[DD-PBE0 on HSE06 geometries] m-HfO2, Sc_Hf–Cu_i complex, charge -1, spin 1/2, about C1 symmetry, nucleus: Cu with 3 O at 1.94 to 2.27 Å, 1 Sc at 2.58 Å and 3 Hf at 2.58 to 2.75 Å, part of the defect and with the most spin (remark: transition-metal guests' couplings missed their lab check; this charge is never the stable one): isotropic ⁶³Cu hyperfine coupling a = 1939 MHz, axial ⁶³Cu hyperfine coupling b (A∥ = a + 2b) = 45.1 MHz